DFT results

Within r²SCAN, 211 MAX phase Ta2AlC (remark: −1.74 eV on another face) is found to have an adsorption energy of CO by r2SCAN of -2.917 eV.
Within r²SCAN, ordered Cd0.125Zn0.875Se (F-43m) is found to have a shear modulus of 27 GPa and a Young's modulus of 71 GPa.
The (010) surface of Cu9Au5 (C2/m) was studied in r²SCAN, where its surface energy equals 1.41 J/m2.
Within the study of adsorption in HSE06 (starting from r2SCAN's structures), a (101) slab of Ba3SnO4 (P21/c) (slab: large) is found to have an adsorption energy of H by HSE06 of 0.16 eV.
Within r²SCAN, Nd2CoRuSi2 (P-4m2) is found to have a volume of 19.6 Å³/atom.
Within r²SCAN, CaSn(BO3)2 (R-3) is found to have a depth of the self-trapped electron's level of 2.44 eV, an electron self-trapping energy of 0.70 eV and a depth of the level of an electron self-trapped on Sn of 2.44 eV.
Tb3NS3 (Pnma) was studied in r2SCAN+rVV10 (remark: 4f moments left out), where its net magnetic moment equals 0.00 μB/atom.
Within HSE, HfZr2N4 (Pnma) (carriers: holes) is found to have a hole mass in HSE06, in the lightest direction of 0.55 mₑ, a hole mass in HSE06, in the heaviest direction of 2.48 mₑ, an assured density-of-states mass of the holes in HSE06 of 1.26 mₑ, a complexity factor of the holes in HSE06 of 1.4, an assured complexity factor of the holes in HSE06 of 1.4 and a least vertical distance from the holes' band to the next, near its edge, in HSE06 of 0.27 eV.